First-principles data

| Formula | Theory | Result |
|---|---|---|
| cubic ErNiSb (110) deposited on cubic Si (110) | r²SCAN+rVV10 | W_sep 2.23 J/m²; d_min (film–substrate) 2.28 Å; interface dipole (ID) -1.31 eV |
| face-centered cubic Pt (100) deposited on orthorhombic ScGe2 (010) | r²SCAN+rVV10 | W_sep 4.56 J/m²; d_min (film–substrate) 2.49 Å; work function of Pt minus that of ScGe2 0.733 eV |
| polar orthorhombic ZrO2 (100) deposited on HfO2 (010) [Pbca] | r²SCAN+rVV10 | W_sep 3.64 J/m²; d_min (film–substrate) 2.01 Å; interface dipole (ID) 0.237 eV |
| rhombohedral Sb2Te3 (0001) deposited on rhombohedral NaBiO3 (0001) | r²SCAN+rVV10 | W_sep 0.245 J/m²; d_min (film–substrate) 3.05 Å; interface dipole (ID) 0.563 eV |